According to B3PW91, tetragonal GaBP2 in P-4m2 ((001) in-plane biaxial strain of -0.5%) has a calculated band gap of 1.45 eV.

At the r²SCAN level, Nb2ZrCN2 in P3m1 shows a calculated band gap of 0.00 eV.

According to GGA-PBEsol, antifluorite Li2Se (uniaxial [111] strain of -1%) has a lattice constant a of 5.941 Å, a density of 2.941 g/cm³, a mean distance to the nearest neighbour of 2.558 Å, a shortest distance from Se to its first shell of neighbours of 2.558 Å, a longest distance from Se to its first shell of neighbours of 2.577 Å and a mean transverse strain of 0.188 %. When unstrained Li2Se (antifluorite, Fm-3m) is measured, a = 6.005 Å. When unstrained Li2Se (fluorite, Fm-3m) is measured, the density is 2.83 g/cm³ (X-ray).

At the WC level, NaCl-type SrTe (under biaxial strain of +2.4% in the (110) plane, other dimensions fixed) (remark: doubtful) shows a mean electron effective mass of 0.35 electron masses.